Calculated properties

| formula | symmetry | system | theory | remark | result |
|---|---|---|---|---|---|
| regular Hf-O bond near the interface of amorphous-SiO₂-supported orthorhombic HfO₂(100) | - | 0.6 Å into the orthorhombic HfO2 from interface 1, total charge 0, reaction: Hf-O + H2O → Hf-OH + H-O | HISS | one path at one site in one model; not checked against measurements | reaction energy (final less initial state) 0.06 eV |
| RuSi (ruthenium monosilicide) | Pm3̄m, No. 221 | Sn dissolved, rich limits set by the pure elements or spontaneous vacancies, ignoring other compounds | PBEsol on r²SCAN geometries | not checked against measurements | equilibrium activation energy of diffusion as an interstitial, from its most stable site (Ru-rich) 9.83 eV; equilibrium activation energy of diffusion as an interstitial, from its most stable site (Si-rich) 8.91 eV |
| Co(CH₂CHCH₂)(CO)₃* ⟶ Co(CH₂CHCH₂)(CO)₂* + CO* on Co/Si-terminated CoSi(100) with an H areal density of 15.4 atoms per nm² | - | 1.56 nm² cell | harmonic transition-state theory on r²SCAN+rVV10//rev-vdW-DF2 | the same calculation in rev-vdW-DF2 missed its lab check on clean surfaces' barriers; an adsorbed state may be short-lived; the slab's lower magnetic state isn't used; may be too fast, as any rise to the separated fragments isn't counted | log10 of the forward rate constant in s⁻¹ (200 °C) 8.1; log10 of the forward rate constant in s⁻¹ (300 °C) 9.1; log10 of the forward rate constant in s⁻¹ (400 °C) 9.8 |
| Al(111) (clean surface) | - | ordered monolayer of the phosphonic acid C6H6F9O3P (R-PO(OH)2 → RPO3H* + ½ H2, R = 1H,1H,2H,2H-perfluorohexyl), 3.63 molecules per nm², 1 per cell | BEEF-vdW on rev-vdW-DF2 geometries | not checked against measurements; a thicker slab binds a little more weakly | reaction energy per molecule (from the uncoated surface and the gas, negative if favourable) -2.76 eV |
| alpha-quartz SiO2 | P3221 | Ga on Si's site next to Ga on Si's site, in its lowest form at each charge | HSE | the pair may not be bound; the supercell may bias an open shell's anisotropy; not checked against measurements | transition level above the valence band top at a hydrostatic volume change of -1.5% (-1/-2) 3.373 eV; transition level above the valence band top at a hydrostatic volume change of +1.5% (-1/-2) 3.387 eV; transition level above the valence band top at -2% biaxial strain in the (001) plane (-1/-2) 3.371 eV; transition level above the valence band top at +2% biaxial strain in the (001) plane (-1/-2) 3.387 eV; transition level above the valence band top at -1% strain under uniaxial stress along [100] in the most favourable orientation (-1/-2) 3.380 eV; transition level above the valence band top at +1% strain under uniaxial stress along [100] in the most favourable orientation (-1/-2) 3.374 eV |
| bare Mo(110) | - | C atom (bonded to 2 H and 2 C) of intact adsorbed Si(nPr)(OMe)3, coverage 0.65 per nm² | RPBE ΔSCF on r²SCAN+rVV10 geometries | not checked against measurements; at best metastable, as a reacted form is lower; the hole is probably overscreened in this small cell; a charge-transfer final state, so the main line may lie higher | core-level C 1s binding-energy shift (relative to C bonded to 2 H and 2 C in gaseous Si(nPr)(OMe)3, after adding the adsorbate-free surface's work function) 0.49 eV |
| baddeleyite (zirconium oxide) | - | Al_Zr-Y_Zr, charge -1, spin 1/2, about C1 symmetry, nucleus: Zr with 7 O at 2.05 to 2.28 Å, 6.76 Å from the atom with the most spin | HSE | this charge is never the stable one; the isotropic part lacks core polarization | axial ⁹¹Zr hyperfine coupling b (A∥ = a + 2b) -0.23 MHz |
| bare Cu(100) | - | Cl atom (bonded to Mo) of intact adsorbed MoO2Cl2, coverage 0.99 per nm² | RPBE ΔSCF on r²SCAN+rVV10 geometries | its lab check passed, but had no case like this; at best metastable, as a reacted form is lower; a charge-transfer final state, so the main line may lie higher | core-level Cl 2p3/2 binding energy (from the Fermi level, calibrated to one measured line) 198.50 eV |
| a-InZnO (In:Zn = 1:3) | - | H atom (neighbours Zn at 1.74 Å (which has 3 O), Zn at 1.80 Å (4 O); nearest O at 2.66 and 2.77 Å) at an O vacancy holding one H (charge -1; as H on metal; the missing O was bonded to 1 In and 3 Zn; nearest metals Zn at 1.9 Å, Zn at 2.1 Å, Zn at 2.1 Å, In at 2.2 Å and Zn at 3.1 Å) | r²SCAN | such values missed their lab check, which had only other elements; a learned potential made the glass; it may ionize in a larger cell; metals trap two of the electrons, and in HSE06 such forms are almost never as stable as charge +1 | quadrupole coupling C_Q of ²H 0.061 MHz; field-gradient asymmetry η 0.04 |
| gaseous RuCp2 | - | name: bis(cyclopentadienyl)ruthenium | binary-encounter-Bethe (BEB) theory on Hartree-Fock orbitals with an ωB97M-V threshold | not checked against measurements | total electron-impact ionization cross section at 8 eV 0.234 Å²; total electron-impact ionization cross section at 10 eV 1.42 Å²; total electron-impact ionization cross section at 12 eV 3.32 Å² |
| a-InGaO (In:Ga = 2:1) | - | In atom (neighbours O at 2.11, 2.16, 2.32, 2.33 and 2.38 Å; H at 1.85 Å; nearest metal In at 3.28 Å; 1.85 Å from the defect) at interstitial H (charge -1; as H on metal; nearest metals In at 1.8 Å, In at 2.0 Å, In at 2.1 Å, Ga at 3.2 Å and In at 3.5 Å) | HSE06 on r²SCAN geometries | such values missed their lab check, which had only other elements; a learned potential made the glass; usually not the lowest form at this charge | quadrupole coupling C_Q of ¹¹⁵In -258 MHz; field-gradient asymmetry η 0.74 |
| wurtzite aluminum nitride | - | Sc_Al-Ti_Al, charge -1, spin 1, about Cs symmetry, nucleus: Al with 4 N at 1.85 to 1.92 Å, 3.27 Å from the atom with the most spin, mean of 2 alike | r²SCAN on HSE06 geometries | the isotropic part lacks core polarization | isotropic ²⁷Al hyperfine coupling a 2.84 MHz; axial ²⁷Al hyperfine coupling b (A∥ = a + 2b) 0.31 MHz |